DFT results

At the r²SCAN+rVV10 on r²SCAN geometries level, cleavage through a sheet of Ni on Rh sites in the (111) plane of Rh (Fm-3m) (4.0 Ni per nm² or 1 per 4 primitive cells of the plane, neutral cell, cut between atomic planes 2.19 Å apart) (remark: not checked against measurements; r2SCAN probably overstates the clean faces' magnetism) shows a relaxed W_sep (total for the two surfaces) of 5.20 J m⁻².

According to RPBE on rescaled r²SCAN geometries, decohesion at a (100) layer of rhenium atoms substituting for molybdenum in Mo (Im3̄m) (Re areal density 2.52 nm⁻², i.e. 1 per 4 in-plane primitive cells, uncharged cell, interlayer spacing 1.58 Å at the cut) (remark: not checked against measurements; may be of another magnetic state) has a relaxed W_sep (total for the two surfaces) of 5.98 J m⁻².

At the r²SCAN+rVV10 on r²SCAN geometries level, cleavage through a sheet of Pb on Ir sites in the (111) plane of Ir (Fm-3m) (3.91 Pb per nm² or 1 per 4 primitive cells of the plane, neutral cell, cut between atomic planes 2.22 Å apart) (remark: not checked against measurements) shows a relaxed W_sep (total for the two surfaces) of 3.83 J m⁻².